DFT results

Pt3Cu [Pmmm], +2.4% uniaxial strain along [001] by PBE (remark: doubtful) -> mean transverse strain -0.972 %